First-principles data

When a Si dangling orbital (•Si≡Ge2O) in the near-interface region of HfO₂/SiO₂ on (001)-oriented Si₀.₇₅Ge₀.₂₅ strained to the Si lattice (0.4 Å into the Si0.75Ge0.25 from interface 4, the lower (001) face of Si0.75Ge0.25 against SiO2, total charge 0, reaction: Si-H + NH3 → Si-NH2 + H2) is calculated with r2SCAN+rVV10 (remark: one path at one site in one model; not checked against measurements), the forward reaction barrier is 2.77 eV.

When a regular Si-O bond near the interface of amorphous La2O3 on amorphous SiO2 (2.7 Å into the amorphous SiO2 from interface 1, total charge 0, reaction: Si-O + H2 → Si-H + H-O) is calculated with RPBE (remark: one path at one site in one model; may include a change elsewhere in the stack; not checked against measurements), the forward reaction barrier is 1.76 eV, the reverse reaction barrier is 1.71 eV and the ΔE_rxn is 0.05 eV.

When oxygen vacancy near the a-SiO₂/a-InGaZnO₄ interface (model 2) (5.4 Å into the amorphous SiO2 from interface 1, total charge 0, reaction: Si-Si + HF → Si-F + H-Si) is calculated with HISS (remark: one path at one site in one model; not checked against measurements), the forward reaction barrier is 2.25 eV, the reverse reaction barrier is 3.14 eV and the ΔE_rxn is -0.89 eV.

We ran RPBE on an O vacancy near the interface of amorphous HfO2 on amorphous Al2O3 (0.9 Å into the amorphous Al2O3 from interface 1, total charge 0, reaction: the O vacancy + H2 → 2 H on its cations) (remark: one path at one site in one model; not checked against measurements) and found that its forward reaction barrier is 0.21 eV.

When an O dangling bond (backed by one Si) near the interface of SiO2 on Si0.75Ge0.25(001) strained to Si (5.3 Å into the amorphous SiO2 from interface 1, total charge 0, reaction: O-H + H′2 → O-H′ + HH′) is calculated with DFT-r2SCAN (remark: one path at one site in one model; the reactants have a lower arrangement; the same calculation in HSE06 missed its lab check), the forward reaction barrier is 2.74 eV.

When a Si dangling bond (backed by three Si, a centre of the Pb family) near the interface of Si2N2O on Si(001) (0.8 Å into the Si from interface 1, total charge 0, reaction: Si• + H2 → Si-H + H) is calculated with DFT-HSE06 (remark: one path at one site in one model; the released atom ends up bonded, not free; an end point may not be fully relaxed; this method missed its lab check), the forward reaction barrier is 0.96 eV.

We ran HISS on a near-interface C dangling bond with three Si neighbours in SiO₂ on the polar 4H-SiC surfaces (0.8 Å into the 4H-SiC from interface 2, the C face, (000-1), of 4H-SiC against SiO2, total charge +1, reaction: C-H + H in a bond of the channel → bare C + H2) (remark: one path at one site in one model; an end point may not be fully relaxed; more than one step, with one saddle converged; the path dips below its start; the same calculation in HSE06 missed its lab check) and found that its forward reaction barrier is 2.30 eV.

When an As dangling bond (backed by two Ga and one As) near the interface of Al2O3 on As-terminated GaAs(001) (1.6 Å into the GaAs from interface 2, the lower As-terminated (001) face of GaAs against Al2O3, total charge 0, reaction: As-H → bare As + H in a nearby bond) is calculated with RPBE (remark: one path at one site in one model; a route with other bond changes is lower; the bonds that change differ from those named; not checked against measurements), the forward reaction barrier is 1.01 eV and the reverse reaction barrier is 1.42 eV.

We ran RPBE on a Si dangling bond (backed by two Si and one O) near the interface of SiO2 on Si(001) (model 3) (0.7 Å into the Si from interface 2, total charge 0, reaction: Si-H → H in one of that atom's back bonds) (remark: one path at one site in one model; the same calculation in HSE06 missed its lab check) and found that its forward reaction barrier is 1.75 eV, its reverse reaction barrier is 0.04 eV and its ΔE_rxn is 1.72 eV.

When intact Ge–Ge bond close to the GeO₂/Ge(001) interface (1.1 Å into the Ge from interface 1, total charge 0, reaction: among the atoms of Ge-Ge + NH3, a step that breaks Ge-Ge, Ge-Ge, Ge-N and N-H and forms Ge-H, Ge-N and Ge-H) is calculated with HISS (remark: one path at one site in one model; a more direct path may be much lower; not checked against measurements), the forward reaction barrier is 3.38 eV and the reverse reaction barrier is 0.58 eV.

When a Si dangling bond (backed by three Si, a model of the Pb1 centre) near the interface of Si4O5N2 on Si(001) (1.0 Å into the Si from interface 2, total charge -1, reaction: Si-H → bare Si + H in a nearby bond) is calculated with DFT-HSE06 (remark: one path at one site in one model; a carrier stays in the bands, so the reacting atoms have another charge; this method missed its lab check), the forward reaction barrier is 2.48 eV.

When an unsaturated bond on a Ga atom bonded to three As atoms, close to the interface of HfO₂ on GaAs(110) (1.0 Å into the GaAs from interface 2, the lower (110) face of GaAs against HfO2, total charge +1, reaction: Ga-H + H in a bond of the channel → bare Ga + H2) is calculated with DFT-r2SCAN (remark: one path at one site in one model; the bonds that change differ from those named; not checked against measurements), the forward reaction barrier is 0.99 eV, the reverse reaction barrier is 0.66 eV and the ΔE_rxn is 0.33 eV.

We ran HISS on an O vacancy near the interface of Al2O3 on GaN(0001) (4.7 Å into the amorphous Al2O3 from interface 2, the N face, (000-1), of GaN against Al2O3, total charge +1, reaction: H in the O vacancy → the vacancy + H on a nearby anion) (remark: one path at one site in one model; not checked against measurements) and found that its forward reaction barrier is 3.41 eV, its reverse reaction barrier is 0.31 eV and its ΔE_rxn is 3.10 eV.

When V_O near the interface of an amorphous Al₂O₃ layer on bixbyite In₂O₃(001) (1.9 Å into the amorphous Al2O3 from interface 1, total charge +2, reaction: H in the O vacancy + H on a nearby anion → the vacancy + H2) is calculated with DFT-HSE06 (remark: one path at one site in one model; not checked against measurements), the forward reaction barrier is 1.62 eV, the reverse reaction barrier is 0.62 eV and the ΔE_rxn is 0.99 eV.

When a regular Si-O bond near the interface of Al2O3 on Si(001) (0.0 Å into the Si from interface 1, the upper (001) face of Si against Al2O3, total charge 0, reaction: Si-O + H2O → Si-OH + H-O) is calculated with r2SCAN+rVV10 (remark: one path at one site in one model; the bonds that change differ from those named; not checked against measurements), the forward reaction barrier is 2.13 eV, the reverse reaction barrier is 0.86 eV and the ΔE_rxn is 1.27 eV.

When an N vacancy close to the Si₃N₄/GaN interface for the two polar orientations of GaN (1.4 Å into the GaN from interface 1, the Ga face, (0001), of GaN against Si3N4, total charge +2, reaction: H in the N vacancy → the vacancy + H on a nearby anion) is calculated with HISS (remark: one path at one site in one model; not checked against measurements), the forward reaction barrier is 2.61 eV, the reverse reaction barrier is 1.59 eV and the ΔE_rxn is 1.03 eV.

When Ge_2O≡Ge dangling bond near the Ge(001)/Al₂O₃ interface (0.3 Å into the Ge from interface 2, the lower (001) face of Ge against Al2O3, total charge 0, reaction: Ge• + H2 → Ge-H + H) is calculated with HISS (remark: one path at one site in one model; the released atom ends up bonded, not free; an end point may not be fully relaxed; more than one step, with one saddle converged; the path dips below its start; not checked against measurements), the forward reaction barrier is 1.01 eV.

When regular Zn-O bonding site near the all-amorphous interface of Al₂O₃ on InGaZn₄O₇ (0.2 Å into the amorphous Al2O3 from interface 1, total charge 0, reaction: Zn-O + H2O → Zn-OH + H-O) is calculated with RPBE (remark: one path at one site in one model; not checked against measurements), the forward reaction barrier is 1.50 eV, the reverse reaction barrier is 1.37 eV and the ΔE_rxn is 0.14 eV.

When an N vacancy close to the SiO₂/GaN interface for the two polar orientations of GaN (3.9 Å into the GaN from interface 1, the Ga face, (0001), of GaN against SiO2, total charge +2, reaction: H in the N vacancy → the vacancy + H on a nearby anion) is calculated with DFT-r2SCAN (remark: one path at one site in one model; not checked against measurements), the forward reaction barrier is 2.19 eV, the reverse reaction barrier is 1.28 eV and the ΔE_rxn is 0.91 eV.

We ran DFT-r2SCAN on a Si dangling bond with three Si back-bonds in the near-interface region of Si(001) covered by HfSiO₄ (0.5 Å into the Si from interface 2, the lower (001) face of Si against HfSiO4, total charge 0, reaction: Si• + H2 → Si-H + H) (remark: one path at one site in one model; the released atom ends up bonded, not free; an end point may not be fully relaxed; more than one step, with one saddle converged; the same calculation in HSE06 missed its lab check) and found that its forward reaction barrier is 1.03 eV.

We ran DFT-r2SCAN on the •Si≡C3 defect near the Al₂O₃/4H-SiC(0001) interface (0.8 Å into the 4H-SiC from interface 1, the Si face, (0001), of 4H-SiC against Al2O3, total charge 0, reaction: Si• + HF → Si-F + H) (remark: one path at one site in one model; a route with other bond changes is lower; not checked against measurements) and found that its forward reaction barrier is 0.88 eV and its reverse reaction barrier is 0.76 eV.

When a regular Hf-O bond near the interface of amorphous HfO2 on amorphous In2O3 (1.5 Å into the amorphous HfO2 from interface 2, total charge 0, reaction: among the atoms of Hf-O + H2, a step that breaks In-O, In-O, In-O, In-O, In-O, O-Hf and H-H and forms In-O, In-O, In-O, In-O, In-O, In-O, In-O, O-H and O-H) is calculated with DFT-HSE06 (remark: one path at one site in one model; a more direct path may be much lower; an end point may not be fully relaxed; may include a change elsewhere in the stack; more than one step, with one saddle converged; not checked against measurements), the forward reaction barrier is 1.03 eV.

When a Si dangling bond with three Si back-bonds in the near-interface region of Si(001) covered by HfO₂ (0.7 Å into the Si from interface 2, the lower (001) face of Si against HfO2, total charge +1, reaction: Si-H + H on an anion → bare Si + H2) is calculated with DFT-r2SCAN (remark: one path at one site in one model; may include a change elsewhere in the stack; the same calculation in HSE06 missed its lab check), the forward reaction barrier is 1.78 eV, the reverse reaction barrier is 0.07 eV and the ΔE_rxn is 1.72 eV.

We ran HISS on regular Ga-O bonding site near the all-amorphous interface of Al₂O₃ on InGa₃Zn₂O₈ (0.9 Å into the amorphous InGa3Zn2O8 from interface 2, total charge 0, reaction: Ga-O + H2O → Ga-OH + H-O) (remark: one path at one site in one model; the reactants have a lower arrangement; not checked against measurements) and found that its forward reaction barrier is 0.20 eV and its ΔE_rxn is -0.69 eV.